DFT results

- TaB6 in P-3m1, no. 164: DFT (r2SCAN) heat of formation -0.25 eV/atom
- AlIn2N2 in Cmc21, no. 36: DFT (r2SCAN) heat of formation -0.65 eV/atom
- Ag4ZnS3 in Cc: r2SCAN+rVV10 heat of formation -0.27 eV/atom
- Ti2SrSi2 in I4/mmm, no. 139: DFT (r2SCAN) heat of formation -0.50 eV/atom
- Al2WAs4 in Cm, no. 8: r2SCAN+rVV10 heat of formation -0.28 eV/atom
- AuZnF3 in P-1, no. 2: DFT (r2SCAN) heat of formation -1.83 eV/atom
- BaSb2Te4 in Pnma: HSEsol heat of formation -0.65 eV/atom
- InAuZn2O4 in R3m, no. 160: DFT (r2SCAN) heat of formation -1.40 eV/atom
- RuBaI6 in Pmma, no. 51: DFT (r2SCAN) heat of formation -0.84 eV/atom
- PdNb3 in Pm-3n, no. 223: DFT (r2SCAN) heat of formation -0.16 eV/atom
- Sb2SiS6 in P2/c, no. 13: r2SCAN+rVV10 heat of formation -0.35 eV/atom
- RbFeC2O6 in R-3, no. 148: r2SCAN+U heat of formation -1.74 eV/atom
- AuAgF5 in C2, no. 5: r2SCAN+rVV10 heat of formation -1.23 eV/atom
- AlMn5Ti3 in C2/m, no. 12: DFT (r2SCAN) heat of formation -0.17 eV/atom
- Zn2HfMg in Pmm2, no. 25: DFT (r2SCAN) heat of formation -0.20 eV/atom
- Ru2ZnO5 in Pmn21, no. 31: DFT (r2SCAN) heat of formation -1.27 eV/atom
- FeTiN2 in R-3m, no spin: DFT (r2SCAN) heat of formation -0.90 eV/atom
- NiMnCrNbTi in P1, no. 1: DFT (r2SCAN) heat of formation -0.11 eV/atom
- palladium ditelluride in P-3m1, no. 164: DFT (PBEsol) heat of formation -0.37 eV/atom; vs measured: formation enthalpy = -75.75 kJ/mol (298.15 K, solution calorimetry)
- TiV2O4 in Ama2: r2SCAN+U heat of formation -2.62 eV/atom
- ZrInCuTe4 in Pm, no. 6: r2SCAN+rVV10 heat of formation -0.58 eV/atom
- Ta2HfO7 in C2/c, no. 15: DFT (r2SCAN) heat of formation -3.29 eV/atom
- TiSi2N4 in R-3, no. 148: DFT (r2SCAN) heat of formation -1.32 eV/atom
- Cu2Mn6MgBa3As6Te2 in Imm2, no. 44: DFT (r2SCAN) heat of formation -0.85 eV/atom